DFT results

With RPBE on rescaled r2SCAN geometries, we obtain for Ar in an interstitial position in platinum dialuminide (space group Fm-3m) (Ar takes a site of Pt and pushes that atom out, under 1 bar of Ar, if no compound forms) (remark: not checked against measurements; the lowest interstitial has a host atom off its site, which may take a high barrier to reach; in the undisturbed crystal it would dissolve less, bind to vacancies much more strongly and perhaps move faster) a log10 of the solubility in Ar atoms per host atom (100 °C) of -72.1, a log10 of the solubility in Ar atoms per host atom (400 °C) of -42.5 and a log10 of the solubility in Ar atoms per host atom (800 °C) of -28.8.
Calculations on Ar in an interstitial position in Al1 C1 Ti2 (space group P63/mmc) (under 1 bar of Ar, if no compound forms) with RPBE on rescaled r2SCAN geometries (remark: not checked against measurements) yield a log10 of the solubility in Ar atoms per host atom (100 °C) of -90.2, a log10 of the solubility in Ar atoms per host atom (400 °C) of -53.3 and a log10 of the solubility in Ar atoms per host atom (800 °C) of -36.2.